compound; symmetry; system; theory; remark; result
MgZnBe2Se4; I-4; -; r²SCAN+D3(BJ)-ATM; -; conduction-band effective mass 0.38 m0
Ag2PbSeTe2; Cmc2_1; -; PET-OMat-S (machine-learned potential); -; incompressibility 36 GPa
beta-cobalt aluminide; -; +3% shear, axes [001] and [110]; PBEsol+DMFT; -; "largest paramagnetic-state d-shell local moment at long times 0.140 μ_B; instantaneous d-shell moment (maximum over sites) 1.314 μ_B; quasiparticle mass enhancement 1/Z 1.379"
Al6Ge5; R-3c; -; evGW0@r²SCAN; -; computed band gap 0.72 eV
PtAuBi3; P2_1/m; -; optB86b-vdW; -; near-Fermi-level density of states (DOS, window half-width ≈ 0.2 eV) 0.422 states/eV per atom
TiGaSi; Cmcm; -0.8% uniaxial strain parallel to [010]; r2SCAN; -; "longest Si–X distance (X = first-shell neighbor) 3.142 Å; mean strain normal to the load axis 0.157 %"
LaPdSn2Si; I4mm; -; HSE06; -; incompressibility 87 GPa
HfMo2Si2C5; R3m; -; PET-OMat-S (machine-learned potential); -; "G_VRH 50.82 GPa; aggregate Young's modulus Y (VRH) 139.8 GPa; elastic modulus C11 294.0 GPa; elastic modulus C12 124.6 GPa; elastic modulus C13 121.2 GPa; elastic modulus C33 364.8 GPa"
CdSn4SeTe4; I4mm; -; HSE06; -; near-Fermi-level density of states (DOS, window half-width ≈ 0.2 eV) 0.050 states/eV per atom
Cd3As2O8; P-1; -; HSEsol; -; "computed lowest direct bandgap 3.610 eV; orientationally averaged effective hole mass (harmonic average) 1.452 m0; G_VRH 21.48 GPa; aggregate Young's modulus Y (VRH) 57.59 GPa; VRH Poisson's ratio 0.341; longitudinal sound velocity vl (polycrystalline) 3.987 km/s"
SrInClBr2; P2_1/m; -; PBEsol; doubtful: two programs disagree under PBEsol; orientationally averaged effective hole mass (harmonic average) 4.343 m0
NiSbSe; Pmn2_1; at the lattice parameters of CuSbSe; HSE06; -; computed band gap 0.00 eV